Calculated properties

crystal	functional	remark	reaction energy with each species adsorbed separately [eV]
reaction Al(C₂H₅)₃Cl* + RuCl(CO)₃* → Al(C₂H₅)₂Cl* + Ru(C₂H₅)Cl(CO)₃* on the Al/Ru-terminated RuAl(110) surface	optB88-vdW//rev-vdW-DF2	this method puts whole depositions too far uphill; a bond is so stretched that an adsorbate may be little more than its pieces; a ligand is bound by another atom than usual	-1.11